{"formula": "CaY2Cu6", "sg": "#191", "case": "neutral Cu vacancy, 27-atom cell", "xc": "HSE06", "near-Fermi-level density of states (DOS, window half-width ≈ 0.4 eV) [states/eV per atom]": 0.483}